Simulation summary

Calculations on a neutral O vacancy (next to 1 Ge and 2 Si) in GeSiO4 (space group P21/c) (36-atom cell, from the pure elements) with DFT (PBE) yield an E_form of 4.91 eV.
With DFT (PBEsol), we obtain for SrCd3F8 (space group Pm-3m) an electron effective mass m* of 0.42 mₑ.